Calculated properties

crystal  system  theory  remark  log₁₀ of the surface reaction rate constant k (s⁻¹) from the adsorbed state at 25 °C  log₁₀ of the surface reaction rate constant k (s⁻¹) from the adsorbed state at 250 °C  log₁₀ of the surface reaction rate constant k (s⁻¹) from the adsorbed state at 600 °C
Si-H-terminated α-cristobalite SiO2(101) with 4.9 Si-H nm⁻²  etch step (*O)3SiH + HF(g) + H2O(g) → (*O)2SiHF + *OH + H2O(g) (HF breaking the Si-O back bond, with H2O as the proton's relay), cell area 1.63 nm²  transition-state theory on HSE06-D3(BJ)//r2SCAN+rVV10 with a ωB97M-V cluster correction  r2SCAN+rVV10 missed its lab check on barriers  -4.5  1.9  5.2